First-principles data

Q: What does SCAN+rVV10 give for Au3InSn2 (space group P4mm) (remark: doubtful: it includes the strain energy of another functional's geometry)?
A: The formation energy is -0.07 eV per atom.

Task: estimate the HSE result for Sc3CuO (space group P4/mbm) (remark: doubtful: it includes the strain energy of another functional's geometry).
Answer: formation energy -1.34 eV per atom

Task: estimate the GGA-PBEsol result for ScLiIn2 (space group P4/mmm).
Answer: formation energy -0.45 eV per atom

Q: What does DFT-LDA give for Hg2ZnS3 (space group P-3m1)?
A: The formation energy is -0.31 eV per atom.

Q: What does r²SCAN give for Zr5IrIn4 (space group P4/mmm)?
A: The formation energy is -0.53 eV per atom.

Q: What does vdW-DF3-opt1 give for Li3MgRh4Zn4 (space group Cm)?
A: The formation energy is -0.30 eV per atom.

Task: estimate the WC result for ordered Nb0.75Ta0.25Ti (space group P4/mmm) (remark: doubtful: it includes the strain energy of another functional's geometry).
Answer: formation energy 0.09 eV per atom

Q: What does RPA@r²SCAN give for sodium hexafluorotantalate (NaTaF6) (space group R-3m)?
A: The formation energy is -3.15 eV per atom.

Task: estimate the HSE result for Mo2WSi3C6 (space group P3m1) (remark: doubtful: it includes the strain energy of another functional's geometry).
Answer: formation energy 0.20 eV per atom

Task: estimate the DFT-LDA result for Ni2Au4Cu3Sn3 (space group P3m1) (remark: doubtful: it includes the strain energy of another functional's geometry).
Answer: formation energy 0.02 eV per atom

Q: What does HSE give for AuGaTe2 (space group I-42d)?
A: The formation energy is -0.33 eV per atom.

Task: estimate the GAM result for HfCuGa2 (space group Cmcm) (remark: doubtful: it includes the strain energy of another functional's geometry).
Answer: formation energy -0.39 eV per atom

Task: estimate the SCAN result for ordered Sc2Si0.5Ge0.5S (space group P2/m) (remark: doubtful: it includes the strain energy of another functional's geometry).
Answer: formation energy -1.47 eV per atom

Task: estimate the PET-MAD-S 1.6 (machine-learned potential) result for Pt5Ge (space group C2/m).
Answer: formation energy -0.13 eV per atom

Task: estimate the mBEEF result for ordered Sn0.5Si0.5As (space group I-42d).
Answer: formation energy 0.13 eV per atom

Q: What does GGA-PBEsol give for NbMoSn2S8 (space group C2/m)?
A: The formation energy is -0.60 eV per atom.

Q: What does GGA-PBEsol give for Hg2BeSTe2 (space group I-4m2)?
A: The formation energy is -0.18 eV per atom.

Task: estimate the GGA-PBEsol result for CuInSnO4 (space group Imma).
Answer: formation energy -1.30 eV per atom

Task: estimate the MS-PBEl result for Zn3Sn5 (space group Pmmm) (remark: doubtful: it includes the strain energy of another functional's geometry).
Answer: formation energy 0.13 eV per atom

Q: What does rev-vdW-DF2 give for HfTa2Pt2S10 (space group C2/m)?
A: The formation energy is -0.96 eV per atom.

Task: estimate the HSE result for Mg2Y3Sn (space group P-3m1) (remark: doubtful: it includes the strain energy of another functional's geometry).
Answer: formation energy -0.42 eV per atom

Task: estimate the GGA-PBEsol result for GeTl2S4 (space group C2/m).
Answer: formation energy -0.12 eV per atom

Task: estimate the BEEF-vdW result for Mg2Al2FeS6 (space group C2/m) (remark: doubtful: the cell isn't fully relaxed).
Answer: formation energy -1.06 eV per atom

Task: estimate the GGA-PBEsol result for ScYAsSb (space group R3m).
Answer: formation energy -1.28 eV per atom

Q: What does r²SCAN give for ordered CdS0.6Te0.4 (space group Imm2)?
A: The formation energy is -0.68 eV per atom.

Q: What does WC give for ordered PbCd3Se2Te1.5S0.5 (space group Fmm2) (remark: doubtful: it includes the strain energy of another functional's geometry)?
A: The formation energy is -0.39 eV per atom.

Q: What does GGA-PBEsol give for SnB2TiO6 (space group R-3)?
A: The formation energy is -2.40 eV per atom.

Task: estimate the RPA@r²SCAN result for PdCu2Al (space group P4/mmm).
Answer: formation energy -0.42 eV per atom

Task: estimate the TM result for Ti2RhAl5 (space group C2/m).
Answer: formation energy -0.40 eV per atom

Q: What does GGA-PBEsol give for La2CoPtC (space group P4/mmm)?
A: The formation energy is -0.50 eV per atom.

Q: What does r²SCAN give for rhombohedral cadmium metastannate?
A: The formation energy is -1.67 eV per atom.

Q: What does rVV10 give for C7H7NO3Se (space group P-1)?
A: The formation energy is -0.15 eV per atom.